First-principles data

[HSE06@PBE] (10-10)-oriented hexagonal C2 Hf1 Si1 surface [No. 186], 8.8 Å thick film: VBM depth below vacuum = 4.87 eV
[PBEsol] (100)-oriented orthorhombic Nb1 O5 Ta1 surface [No. 31], 5.8 Å thick film: CBM depth below vacuum = 3.90 eV
[PBEsol] monoclinic Ge1 O6 Si2 [No. 5], neutral V_O defect (site 3 of 3), simulation box of 36 atoms: mean radial displacement of the defect's first coordination shell (positive outward) = -0.264 Å, largest atomic shift in the host crystal = 0.573 Å
[WC] (11-20)-oriented rhombohedral Na2 Nb1 O6 Ta1 surface [No. 148], 8.3 Å thick film: calculated min. direct gap = 2.346 eV
[PBE+D2] orthorhombic Mo1 Se4 Ti1 [No. 51]: average DOS within approximately ±0.4 eV of the Fermi level = 0.600 states/eV per atom
[r2SCAN] InAlSb2 [R3m], Si substituting for Sb (next to 3 Al and 1 In), 1 in 14: calculated largest gap near E_F = 0.944 eV, calculated energy gap between occupied and unoccupied states = 0.000 eV
[RPBE+D3] Na3N [P6/mmm], (11-20) surface, 4.4 Å film (remark: doubtful: it includes the strain energy of another functional's geometry): surface energy γ = 0.32 J m⁻²
[PBE] (11-20)-oriented hexagonal Co1 Pd1 surface [No. 187], 7.9 Å thick film: magnetic moment per atom = 1.14 μB per atom